Computed values

[DFT (r2SCAN)] BaAgAu10 [Pmmm]: ε″ (interband, 3 eV) = 8.4, ε″ (interband, 5 eV) = 4.9
[DFT (r2SCAN)] Au5Cu2Pd5 [C2/m]: ε″ (interband, 0.5 eV) = 44, ε″ (interband, 0.75 eV) = 30, ε″ (interband, 1 eV) = 31, ε″ (interband, 1.25 eV) = 26, ε″ (interband, 1.5 eV) = 21, ε″ (interband, 2 eV) = 16
[DFT (r2SCAN)] AgCu7 [C2/m]: ε″ (interband, 0.5 eV) = 12, ε″ (interband, 0.75 eV) = 3.2, ε″ (interband, 1 eV) = 1.4, ε″ (interband, 1.25 eV) = 0.73, ε″ (interband, 1.5 eV) = 0.54, ε″ (interband, 2 eV) = 7.0
[DFT (r2SCAN)] SnAl2Ni9 [P4/mmm]: ε″ (interband, 3 eV) = 8.7, ε″ (interband, 5 eV) = 7.6
[DFT (r2SCAN)] ZnPt2ScBa [I-4m2]: ε″ (interband, 0.5 eV) = 49, ε″ (interband, 0.75 eV) = 39, ε″ (interband, 1 eV) = 33, ε″ (interband, 1.25 eV) = 22, ε″ (interband, 1.5 eV) = 18, ε″ (interband, 2 eV) = 12
[DFT (r2SCAN)] Rh5NiV2 [I4/mmm]: ε″ (interband, 3 eV) = 23, ε″ (interband, 5 eV) = 6.0
[DFT (r2SCAN)] IrCr2C [R3m]: ε″ (interband, 3 eV) = 18, ε″ (interband, 5 eV) = 10
[DFT (r2SCAN)] Ti4N3 [Cmmm]: ε″ (interband, 0.5 eV) = 45, ε″ (interband, 0.75 eV) = 35, ε″ (interband, 1 eV) = 31, ε″ (interband, 1.25 eV) = 27, ε″ (interband, 1.5 eV) = 28, ε″ (interband, 2 eV) = 23
[DFT (r2SCAN)] Pt2AuSi4 [R-3m]: ε″ (interband, 3 eV) = 9.4, ε″ (interband, 5 eV) = 8.6
[DFT (r2SCAN)] Sc4SnCBi [Cmcm]: ε″ (interband, 0.5 eV) = 18, ε″ (interband, 0.75 eV) = 18, ε″ (interband, 1 eV) = 20, ε″ (interband, 1.25 eV) = 16, ε″ (interband, 1.5 eV) = 13, ε″ (interband, 2 eV) = 17
[DFT (r2SCAN)] Al10Ru2Ca [Cmcm]: ε″ (interband, 0.5 eV) = 55, ε″ (interband, 0.75 eV) = 37, ε″ (interband, 1 eV) = 27, ε″ (interband, 1.25 eV) = 26, ε″ (interband, 1.5 eV) = 24, ε″ (interband, 2 eV) = 30
[DFT (r2SCAN)] GaAuPdMg [Pmmm]: ε″ (interband, 0.5 eV) = 45, ε″ (interband, 0.75 eV) = 17, ε″ (interband, 1 eV) = 10, ε″ (interband, 1.25 eV) = 10, ε″ (interband, 1.5 eV) = 13, ε″ (interband, 2 eV) = 11
[DFT (r2SCAN)] Ga6YCa [Pmm2]: ε″ (interband, 0.5 eV) = 97, ε″ (interband, 0.75 eV) = 51, ε″ (interband, 1 eV) = 42, ε″ (interband, 1.25 eV) = 41, ε″ (interband, 1.5 eV) = 41, ε″ (interband, 2 eV) = 27
[DFT (r2SCAN)] ZnPt2AuO6 [Cmmm]: ε″ (interband, 3 eV) = 6.1, ε″ (interband, 5 eV) = 9.4
[DFT (r2SCAN)] InRhZr2 [P4/mmm]: ε″ (interband, 0.5 eV) = 39, ε″ (interband, 0.75 eV) = 40, ε″ (interband, 1 eV) = 44, ε″ (interband, 1.25 eV) = 34, ε″ (interband, 1.5 eV) = 26, ε″ (interband, 2 eV) = 19
[DFT (r2SCAN)] Pt7YSi2 [I4/mmm]: ε″ (interband, 3 eV) = 19, ε″ (interband, 5 eV) = 8.7
[DFT (r2SCAN)] Pt12CaB6 [R-3m]: ε″ (interband, 0.5 eV) = 49, ε″ (interband, 0.75 eV) = 49, ε″ (interband, 1 eV) = 29, ε″ (interband, 1.25 eV) = 30, ε″ (interband, 1.5 eV) = 22, ε″ (interband, 2 eV) = 19
[DFT (r2SCAN)] Sn3Pt2RhY3 [P-62m]: ε″ (interband, 3 eV) = 18, ε″ (interband, 5 eV) = 8.6
[DFT (r2SCAN)] ZrFe4Ag [F-43m]: ε″ (interband, 0.5 eV) = 67, ε″ (interband, 0.75 eV) = 73, ε″ (interband, 1 eV) = 54, ε″ (interband, 1.25 eV) = 42, ε″ (interband, 1.5 eV) = 32, ε″ (interband, 2 eV) = 21
[DFT (r2SCAN)] In5Cu2Ca [Immm]: ε″ (interband, 3 eV) = 12, ε″ (interband, 5 eV) = 4.0
[r2SCAN+rVV10] SnZn2CuSe4 [I-42m]: ε″ (interband, 0.5 eV) = 0.00, ε″ (interband, 0.75 eV) = 0.07, ε″ (interband, 1 eV) = 3.0, ε″ (interband, 1.25 eV) = 3.6, ε″ (interband, 1.5 eV) = 3.3, ε″ (interband, 2 eV) = 4.6
[DFT (r2SCAN)] YRu6P4 [P-6m2]: ε″ (interband, 0.5 eV) = 38, ε″ (interband, 0.75 eV) = 46, ε″ (interband, 1 eV) = 27, ε″ (interband, 1.25 eV) = 30, ε″ (interband, 1.5 eV) = 27, ε″ (interband, 2 eV) = 21
[DFT (r2SCAN)] Ir2NiSr2 [Immm]: ε″ (interband, 0.5 eV) = 12, ε″ (interband, 0.75 eV) = 14, ε″ (interband, 1 eV) = 16, ε″ (interband, 1.25 eV) = 15, ε″ (interband, 1.5 eV) = 15, ε″ (interband, 2 eV) = 11
[DFT (r2SCAN)] Sc3Y2Se6 [C2/m]: ε″ (interband, 3 eV) = 2.8, ε″ (interband, 5 eV) = 8.5